Calculated properties

Crystal & Space group & System & Method & Result \\
\hline
Al$_4$Pt$_5$Hf & P4/mmm & - & vdW-DF2 & density of states within about 0.2 eV of the Fermi level 0.463 states/eV per atom \\
CoB & Pnma & (001) plane strained biaxially by +1.6%, remaining dimensions unchanged & r²SCAN & density of states within about 0.2 eV of the Fermi level 0.230 states/eV per atom; energy relative to the unstrained cell 8.423 meV/atom; mean in-plane stress, positive in tension 10.59 GPa \\